Computed values

With r2SCAN, we obtain for ScHfN$_2$ [P6$_3$/mmc, No. 194] a calculated band gap with SOC of 0.00 eV. Calculations on Y$_6$Bi$_2$As$_3$Te [C2/m, No. 12] with r²SCAN+rVV10 yield a stiffness coefficient c$_{11}$ of 166 GPa, a stiffness coefficient c$_{12}$ of 24.9 GPa, a stiffness coefficient c$_{13}$ of 28.8 GPa, a stiffness coefficient c$_{22}$ of 132 GPa, a stiffness coefficient c$_{23}$ of 61.7 GPa and a stiffness coefficient c$_{33}$ of 129 GPa.